First-principles data

- W2MoS4Se2 (Cm, #8): PBE+D3(BJ) unit-cell parameter a 12.40 Å, unit-cell parameter b 3.196 Å, c 9.604 Å, volumetric mass density 7.655 g cm⁻³, mean nearest-neighbor separation 2.430 Å, β (conventional cell) 121.3 deg
- Fe2PtNi (C2/m), (010) surface, 6.7 Å film: DFT (PBE) theoretical E_gap 0.0 eV
- (311)-oriented face-centered cubic Au surface, 13.8 Å film: revPBE (remark: doubtful: it includes the strain energy of another functional's geometry) specific surface energy 1.1 J/m² [expt.: Au (fcc, Fm-3m): mean surface energy 1.4 J/m² (solid surface tension)]
- (11-20)-oriented CdHgTe2 surface (R3m, #160), 6.9 Å film: PBE+D3(BJ) specific surface energy 0.4 J/m²
- CrAu7 (Fm-3m, #225), neutral Au vacancy (VAu) (next to 12 Au), 32-atom cell: r2SCAN meta-GGA electronic density of states near the Fermi level (within about 0.4 eV) 0.300 states/eV per atom, spin polarization around the Fermi energy 4.86 %, total magnetization of the cell 17.99 μB, largest atomic spin magnetic moment 3.910 μB
- GeSi9 (Cm, #8): GFN1-xTB (tight binding) compression modulus 83 GPa
- BP (P6_3/mmc, #194): rev-vdW-DF2 unit-cell parameter a 3.213 Å, c 7.143 Å, volumetric mass density 2.174 g cm⁻³, mean nearest-neighbor separation 1.855 Å, mean interlayer distance 3.571 Å [expt.: BP (sphalerite, F-43m): density 2.9 g/cm³ (low-temperature form)]
- AuGaAl (P4mm, #99): MACE-MPA-0 (machine-learned potential) compression modulus 69 GPa
- (100)-oriented tetragonal HfO2 surface, 9.0 Å film: DFT (PBE) IP 5.0 eV
- SnGe3SSe3 (Pm, #6), neutral S-on-Ge antisite (SGe) (site 2 of 3), 32-atom cell: rVV10 average outward breathing displacement of the defect's nearest neighbours 0.074 Å, maximum atomic displacement in the host lattice 0.381 Å
- Hf3TiO8 (I-42m, #121), neutral Hf vacancy (VHf) (4-fold site), 24-atom cell, from the pure elements: DFT-LDA formation energy 17.8 eV
- SnSiO4 (Cmmm), (010) surface, 6.4 Å film: LAK IP 7.9 eV